Q: What does r2SCAN+rVV10 give for the reaction O-H* + SiHMe(OEt)2 → O-SiHMe(OEt)* + EtOH (first ligand exchange) on amorphous SiO$_2$ with a surface OH concentration of 4.1 per nm² (1.45 nm² supercell) (remark: one patch of a glass that a learned potential made)?
A: The Si-O bond length of the newly formed bond in the product is 1.63 Å.